DFT results

HISS predicts that Y₃Ru₂Zn in P4/mmm has a calculated energy gap of 0.00 eV.

DFT-r2SCAN predicts that As replacing Ge (site 1 of 3) in Ba₂Mg₃AlGe₄ in P4̄m2 (x_As = 12.5%) has a lattice constant a of 4.710 Å, a unit-cell parameter c of 10.93 Å and a change in cell volume per atom of 0.306 %.